Calculated properties

formula & space group & system & theory & remark & surface energy [J/m2] \\
\hline
Ir2GaPb & P-6m2 & (11-20) surface, 3.9 Å film & GGA-PBE & - & 0.8 \\
GaAl2AsSb2 & P3m1 & (11-20) face, 8.6 Å slab & r²SCAN & doubtful: it includes the strain energy of another functional's geometry & 0.6 \\
GaN & - & (11-20) face, 14.3 Å slab & Stillinger-Weber (force field) & - & 2.4 \\
Zr3Ga2 & P4/mbm & (100) face, 7.3 Å slab & MACE-MPA-0 (machine-learned potential) & - & 1.8 \\
L12 Ni3Fe & Pm-3m & (111) face, 4.1 Å slab & WC & doubtful: it includes the strain energy of another functional's geometry & 2.3 \\
epsilon-Ti2N & P42/mnm & (001) face, 6.0 Å slab & GGA-PBEsol & - & 3.0 \\
TiPdZn2 & P4/mmm & (110) face, 6.4 Å slab & GGA-PBE & doubtful: it includes the strain energy of another functional's geometry & 1.3 \\
AuCu3Sn4 & C2/m & (010) face, 10.7 Å slab & PET-OMat-S (machine-learned potential) & - & 0.7 \\
tetrataenite (NiFe) & - & (110) face, 3.5 Å slab & GGA-PBEsol & - & 2.7 \\
Si2GeN4 & P21/m & (010) face, 7.4 Å slab & revPBE+D3(BJ) & doubtful: it includes the strain energy of another functional's geometry & 2.8 \\
InAlAsSb & R3m & (11-20) surface, 7.8 Å film & r²SCAN+D4 & doubtful: it includes the strain energy of another functional's geometry & 0.5 \\
InGaP2 & R-3m & (11-20) surface, 5.6 Å film & GGA-PBEsol & - & 0.9 \\